crystal; case; functional; remark; average bond length l_av of O [Å]
P42/nmc-phase Hf0.5Zr0.5O2 with 6.25% La cation substitution, charge-compensated by vacancies on 1.56% of O sites, plus uncompensated vacancies on another 1.56% of O sites; stress-free, one quasi-random Hf15Zr15La2O62 cell; r²SCAN+rVV10; the tetragonal cell is distorted, and is tetragonal only on average; 2.152
P21/c-ZrO2; clamped to the polar phase's (101) plane at -2% biaxial strain, in its own lowest orientation; r²SCAN+rVV10; the monoclinic phase is strongly distorted; 2.125